Calculations on Si substituting for Sc at the Σ3 (112)[1-10] symmetric tilt grain boundary in L12 Al3Sc (with 0.61 solute atoms per square nanometre) with r2SCAN yield a shortest Si-Sc distance of 2.80 Å, a shortest Si-Al distance of 2.80 Å, a Bader charge of the Si solute of -1.43 e and an expansion normal to the boundary, relative to the clean one of 0.00 Å.